formula  symmetry  theory  remark  energy of formation [eV/atom]
MgPt₂Zn₂Ga₂  R-3m, no. 166  BEEF-vdW  doubtful: it includes the strain energy of another functional's geometry  -0.48
Nb₄SeS₇  P3m1, no. 156  HSE06+D3(BJ)  -  -1.18